Q: What does r2SCAN ΔSCF on r2SCAN+rVV10 geometries give for a C atom (bonded to O and 2 C, and to O of the surface) of intact adsorbed hexafluoroacetylacetone (enol) on clean monoclinic HfO2(001) slab (adsorbate coverage of 0.95 per nm²) (remark: its lab check passed, but had no case like this; the surface is metastable, as it has a lower form; at best metastable, as a reacted form is lower; a bond of the surface opens)?
A: The BE(C 1s) relative to E_vac of the surface prior to adsorption (single-line experimental calibration) is 294.44 eV.

Task: estimate the HSE06 ΔSCF on r2SCAN+rVV10 geometries result for a C atom (in C9H24N3O3Zr; bonded to H, N, C and O) of the adsorbed product of the step O-Zr(NEtMe)3* + O3 → O-Zr(NEtMe)2(NMeCHMe-OOOH)* (earlier: Zr(NEtMe)4 binds at O-H and loses NEtMe as HNEtMe) on α-cristobalite SiO2(101) with 4.9 single silanols per nm² (coverage 0.61 per nm²) (remark: its lab check passed, but had no case like this; the product may have lower forms).
Answer: BE(C 1s) relative to E_vac of the surface prior to adsorption (single-line experimental calibration) 292.24 eV